DFT results

Compound  Symmetry  Functional  Result
Sr2CuZn4Si3  P-4m2  DFT (r2SCAN)  ⟨V_Bader⟩(Sr) 18.0 Å^3; ⟨V_Bader⟩(Cu) 17.1 Å^3; ⟨V_Bader⟩(Zn) 16.4 Å^3; ⟨V_Bader⟩(Si) 22.7 Å^3
U4Al7Si5  I4/mmm, #139  DFT (r2SCAN)  elastic shear modulus 75.2 GPa; E 173 GPa; negative ratio of transverse to axial strain 0.15; ρ_calc 7.27 g/cm3; hydrostatic bulk modulus 81.8 GPa; universal elastic anisotropy index 0.14
C12H15ClO3  P-1  r2SCAN+rVV10  elastic shear modulus 7.1 GPa; E 18.3 GPa; negative ratio of transverse to axial strain 0.28; ρ_calc 1.48 g/cm3; hydrostatic bulk modulus 12.7 GPa; universal elastic anisotropy index 3.0
Ca2Pt4GaGe3  P-4m2, #115  DFT (r2SCAN)  average net Bader charge per Ca atom 1.46 e; average net Bader charge per Pt atom -1.11 e; average net Bader charge per Ga atom 0.57 e; average net Bader charge per Ge atom 0.32 e
PbMgGe2Cl8  P-1, #2  r2SCAN shifted to the HSE06 gap + SOC  n(0) 1.99; high-frequency relative permittivity 3.96; refractive index at 589 nm 2.06; long-wavelength birefringence 0.077; birefringence (λ = 589 nm) 0.084; Abbe number 19
UHTe2  R3m, #160  hybrid DFT (HSE06)  computed energy band gap 0.86 eV
Sr3Ga2Si4  C2/m, #12  DFT (r2SCAN)  opaque-surface solar absorptance α_sol 53 %; T_lum (film thickness 10 nm) 24 %; energy width ΔE of the hyperbolic window 0.00 eV; mean imaginary part of the interband dielectric function from 800 to 2500 nm 14
InCrVF6  P312, #149  r2SCAN+U  computed energy band gap 1.27 eV